With DFT-LDA, we obtain for TaWN$_2$ (P3m1) a density of states within about 0.2 eV of the Fermi level of 0.759 states/eV per atom and a mean Fermi velocity of 2.722 10⁵ m/s.
With GGA-PBE, we obtain for a Ca$_{i}^{0}$ center in BaCaGa$_4$P$_4$ (P-3m1) (periodic cell with 30 atoms) a density of states within about 0.4 eV of the Fermi level of 0.196 states/eV per atom.
With r²SCAN+rVV10, we obtain for an As$_{S}$ center (site 1 of 4) in NbMoS$_4$ (Cm) (sublattice concentration 1/24) a density of states within about 0.4 eV of the Fermi level of 0.455 states/eV per atom.
Calculations on the (001) surface of AgCuSn (I4/mmm) (6.6 Å film) with r²SCAN (remark: doubtful) yield a density of states within about 0.2 eV of the Fermi level of 0.389 states/eV per atom.